{"compound": "KNO", "space_group": "#2", "method": "r2SCAN", "remark": "without LO-TO splitting", "highest Γ-point phonon frequency [cm^-1]": 1367}
{"compound": "CaLu2Te2Br4", "space_group": "C2/m", "method": "r2SCAN+rVV10", "conduction-band density of states effective mass [m_e]": 1.59, "minimum directional electron effective mass [m_e]": 0.55, "heaviest principal electron mass [m_e]": 1.31, "CB to CB+1 separation ΔE at the CBM k-point [eV]": 0.60, "density of states effective mass of holes mdh [m_e]": 1.79, "hole effective mass in the lightest direction [m_e]": 0.24}
{"compound": "MoNaF6", "space_group": "#12", "method": "r2SCAN+U", "formation energy per atom [eV/atom]": -2.8}
{"compound": "NaSr2AuO4", "space_group": "P4/mmm", "method": "r2SCAN", "formation energy per atom [eV/atom]": -2.0}
{"compound": "Tl2Pb2Te3", "space_group": "R-3m", "method": "optB86b-vdW", "density [g cm⁻³]": 8.18, "energy above the lowest-energy combination of other phases [meV/atom]": 29}
{"compound": "LaLi2NaAs2", "space_group": "#164", "method": "derived from G₀W₀@r2SCAN", "calculated G₀W₀ gap [eV]": 1.11}
{"compound": "Li2PtAu", "space_group": "P4/mmm", "method": "r2SCAN", "phonon-limited resistivity at 300 K along the most conductive direction (r2SCAN) [μΩ-cm]": 3.01, "resistivity anisotropy ρ_max/ρ_min (r2SCAN)": 3.25, "electrical resistivity due to phonon scattering at 77 K, calculated with Ziman's formula and the r2SCAN functional [μΩ-cm]": 0.73, "temperature coefficient of the phonon-limited resistivity at 300 K in r2SCAN [% per K]": 0.363, "Drude mean free time of electrons at 300 K from the r2SCAN functional [fs]": 21.5, "ħω_p (r²SCAN) [eV]": 7.62}
{"compound": "CsCaN3Cl2", "space_group": "#10", "method": "r2SCAN+rVV10", "density [g cm⁻³]": 2.64, "energy above the lowest-energy combination of other phases [meV/atom]": 92, "E_coh [eV/atom]": 4.23}
{"compound": "Heusler GaNbRu2", "method": "r2SCAN", "shear modulus μ [GPa]": 124, "Young's modulus (Y) [GPa]": 320}
{"compound": "YZnGa", "space_group": "P-3m1", "method": "r2SCAN", "density [g cm⁻³]": 6.16, "energy above the lowest-energy combination of other phases [meV/atom]": 55, "E_coh [eV/atom]": 3.43, "electronic DOS g(EF) [per eV per atom]": 0.21}
{"compound": "HgCl2·H2O", "space_group": "#4", "method": "r2SCAN+rVV10", "total magnetic moment per atom [μ_B/atom]": 0.0}
{"compound": "Mg3Br5F", "space_group": "#157", "method": "r2SCAN", "calculated electronic band gap [eV]": 4.8}
{"compound": "InBi2Se4I", "space_group": "#160", "method": "r2SCAN+rVV10", "formation energy per atom [eV/atom]": -0.5}
{"compound": "Rb3KPd2O4", "space_group": "Pmm2", "method": "r2SCAN", "total magnetic moment per atom [μ_B/atom]": 0.0}
{"compound": "BiBr3", "space_group": "#167", "method": "r2SCAN+rVV10", "conduction-band density of states effective mass [m_e]": 1.04, "minimum directional electron effective mass [m_e]": 0.46, "heaviest principal electron mass [m_e]": 0.46, "CB to CB+1 separation ΔE at the CBM k-point [eV]": 0.79, "density of states effective mass of holes mdh [m_e]": 0.36, "hole effective mass in the lightest direction [m_e]": 0.37}
{"compound": "PtK2H2", "space_group": "#43", "method": "r2SCAN", "formation energy per atom [eV/atom]": -0.4}